First-principles data

Within r2SCAN+rVV10, Mo2SeS3 (P-6m2) is found to have an average Mo vibrational frequency ωav of 243 cm⁻¹, an average Se vibrational frequency ωav of 198 cm⁻¹ and an average S vibrational frequency ωav of 316 cm⁻¹. Within r2SCAN meta-GGA, RuSbO4 (I41md) (at 600 K) is found to have a 50% thermal conductivity accumulation frequency at 100 nm grain size of 120 cm⁻¹ and a 90% thermal conductivity accumulation frequency at 100 nm grain size of 259 cm⁻¹.